{"formula": "CaAlIrO₆", "sg": "P-31c, trigonal", "xc": "DFT-r2SCAN", "nearest neighbours (Al–O) [Å]": 1.89, "nearest neighbours (Ir–O) [Å]": 1.90, "nearest neighbours (Ca–O) [Å]": 2.36}
{"formula": "Ta₆O₁₃(TeO₃)₂", "sg": "P6₃/m, hexagonal", "xc": "r²SCAN+rVV10", "nearest neighbours (Ta–O) [Å]": 1.90, "nearest neighbours (Te–O) [Å]": 1.91}